Calculated properties

r2SCAN+rVV10 predicts that Mg3O2(SeO3) (space group P21/c) has a mass per unit volume of 4.02 g cm⁻³, an energy relative to competing phases of 132 meV per atom and an E_coh of 4.72 eV/atom.

DFT (r2SCAN) predicts that CoZn2 (space group Fm-3m) (NM calculation) has a formation energy from the elements of 0.39 eV/atom.